Task: estimate the LDA result for a sheet of GaSe (two layers, turned 180°, Se over Se).
Answer: electron affinity 4.01 eV

Q: What does r2SCAN give for CoNiGe₄ (space group P4/mmm)?
A: The density of states within about 0.4 eV of the Fermi level is 0.337 states/eV per atom.

Q: What does PBEsol give for Zr4C2SeS (space group P-6m2) (1 + 1 superlattice)?
A: The formation energy is -1.43 eV/atom.

Q: What does PBE+D3(BJ) give for a sheet of In2SeS (two layers, turned 180°, Se over In) (remark: doubtful)?
A: The ionization potential is 6.04 eV.

Task: estimate the LDA result for a 2D form of C (bilayer, parallel stacking, C over C).
Answer: binding energy of the two layers 0.090 J/m²

Task: estimate the HSE06@PBE result for a 2D form of ordered GaSe₀.₅S₀.₅ (parallel bilayer, S-on-Se stacking).
Answer: calculated smallest direct gap 2.735 eV

Q: What does HSE06@PBE give for a sheet of Hf2N2IBr (two layers, turned 180°, I over Hf) (remark: doubtful)?
A: The ionization potential is 5.83 eV.

Q: What does Stillinger-Weber (force field) give for ordered Hg₀.₅Zn₀.₅Se (space group R3m)?
A: The volume is 25.3 Å³/atom.

Task: estimate the PBE result for ordered MnCoSb₀.₅As₀.₅ (space group P-4m2) ((1+1) SL).
Answer: formation energy -0.11 eV/atom

Task: estimate the PBEsol result for PdCo₄ (space group C2/m).
Answer: formation energy 0.07 eV/atom

Q: What does LDA give for a 2D form of MoS₂?
A: The ionization potential is 6.04 eV.

Q: What does PBEsol give for Ba2Ag2BiAs (space group P-6m2) (1 + 1 superlattice)?
A: The formation energy is -0.71 eV/atom.

Q: What does MS2 give for a sheet of MoTe2 (two layers, parallel, Te over Te)?
A: The ionization potential is 4.99 eV.

Task: estimate the HSE06@PBE result for a sheet of Bi2Te2S (two layers, turned 180°, Te over S).
Answer: calculated band gap 1.07 eV

Q: What does PET-OMat-S (machine-learned potential) give for MoGeSi (space group Cmcm)?
A: The bulk modulus is 176 GPa.

Q: What does PBE give for ordered In₀.₂₅Ga₀.₂₅Al₀.₅P (space group P-4m2) ((3+3) SL)?
A: The volume is 22.1 Å³/atom.

Task: estimate the rev-vdW-DF2 result for a 2D form of PbSe (180°-twisted bilayer with Pb in the hollow position) (remark: doubtful).
Answer: ionization potential 6.21 eV

Q: What does SevenNet-l3i5+D3(BJ) (machine-learned potential) give for ordered Hf₀.₅Zr₀.₅SnS₃Se (space group P3m1) ((1+1) SL)?
A: The formation energy is -1.01 eV/atom.

Task: estimate the PBE+D3(BJ) result for PtPdTe₂Se₂ (space group P2) ((2+2) SL).
Answer: mean distance from Te to its 3 nearest neighbours 2.674 Å and mean distance from Se to its 3 nearest neighbours 2.568 Å

Q: What does PBEsol give for YAl₂SiGe (space group P3m1) ((3+3) SL)?
A: The formation energy is -0.43 eV/atom.

Q: What does PBE give for AlGaP2 (space group P-4m2) (4 + 4 superlattice)?
A: The electron effective mass is 0.38 m_e.

Q: What does PBE give for a 2D form of WS₂ (bilayer, one layer rotated by 180°, S directly above W)?
A: The ionization potential is 5.12 eV.

Task: estimate the revPBE result for MgVAs₂ (space group P6₃/mmc).
Answer: magnetic moment 0.21 μB/atom

Q: What does LDA give for a 2D form of TiSeTe (parallel bilayer, Se-on-Te stacking)?
A: The density of states within about 0.2 eV of the Fermi level is 0.443 states/eV per atom and the binding energy of the two layers is 0.136 J/m².

Task: estimate the HSE06@PBE result for La2Br3Cl3 (space group P-3) (2 + 2 superlattice).
Answer: calculated band gap 5.87 eV

Q: What does PBE+D3(BJ) give for ordered ZrSe₀.₅Te₁.₅ (space group P3m1)?
A: The lattice constant a is 3.832 Å, the lattice constant c is 12.90 Å, the density is 6.521 g/cm³, the mean distance to the nearest neighbour is 2.820 Å and the mean distance from Zr to its 6 nearest neighbours is 2.838 Å.

Q: What does HSEsol give for a sheet of BiSbTe3 (two layers, turned 180°, Te over a deeper Te)?
A: The calculated band gap is 0.75 eV.

Task: estimate the MACE-MPA-0 (machine-learned potential) result for ordered Fe₂SbTe₀.₅Se₀.₅ (space group P-6m2) ((1+1) SL).
Answer: formation energy 0.03 eV/atom

Q: What does PBEsol give for LaYRh₂As₂ (space group Pmm2) ((2+2) SL)?
A: The volume is 20.4 Å³/atom.

Q: What does AM05 give for Al4P3As (space group Amm2)?
A: The hole mass (harmonic mean over directions) is 0.302 m_e.

Q: What does optB88-vdW give for HfMoCN (space group P-3m1) (2 + 2 superlattice)?
A: The calculated band gap is 0.00 eV.

Q: What does PBEsol give for ordered In₀.₅Ga₀.₅P₀.₅Sb₀.₂₅As₀.₂₅ (space group P3m1) ((1+1) SL)?
A: The bulk modulus is 60 GPa.